Calculated properties

At the B3LYP-D4/C-PCM with 12 explicit outer waters level, aqueous [Ga(C2H4N4)(OH)(H2O)4]²⁺ (octahedral, singlet, ligand bound by 1 ring N, protonated at ring N; ligand, in any protonation state: 3-amino-1,2,4-triazole) shows an avg. d(Ga–N_ring) of 2.030 Å, an average gallium–hydroxide bond distance of 1.914 Å, a mean Ga–O(H2O) bond length of 2.045 Å, a number of solute–H···OH₂ hydrogen bonds to the outer waters of 8 and a number of HOH···solute hydrogen bonds from the outer waters of 2.
According to B3LYP-D4/C-PCM with 12 explicit outer waters, aqueous [Ga(CH3N5)(OH)2(H2O)3]⁺ (octahedral, singlet, ligand bound by 1 ring N, protonated at ring N; ligand, in any protonation state: 5-aminotetrazolate) has an avg. d(Ga–N_ring) of 2.077 Å, an average gallium–hydroxide bond distance of 1.919 Å, a mean Ga–O(H2O) bond length of 2.093 Å, a number of solute–H···OH₂ hydrogen bonds to the outer waters of 7 and a number of HOH···solute hydrogen bonds from the outer waters of 4.